DFT results

Ca$_4$BiTe$_2$I [No. 139]
functional: r2SCAN+rVV10 shifted to the HSE06 gap
refractive index in the long-wavelength limit: 2.59
high-frequency dielectric constant: 6.69
n(589 nm): 2.99
long-wavelength birefringence: 0.017
birefringence value (Δn) at λ = 589 nm: 0.017
E$_{onset}$ (direct absorption, α = 1/μm): 1.86 eV

Cs$_2$NaNiF$_6$ [No. 12]
functional: r2SCAN+U
effective mass of electrons along the crystallographic a axis: 8.0 m_e
electron effective mass along the b axis: 9.8 m_e